formula  space group  theory  remark  mixing enthalpy with respect to Imm2 In2Al3P4As and Imm2 In2Ga3P4As [meV per atom]
ordered In0.4Al0.4Ga0.2P0.8As0.2  Imm2  LDA  doubtful: it includes the strain energy of another functional's geometry  -2.613
ordered In0.4Al0.2Ga0.4P0.8As0.2  Cm  LDA  doubtful: it includes the strain energy of another functional's geometry  -0.671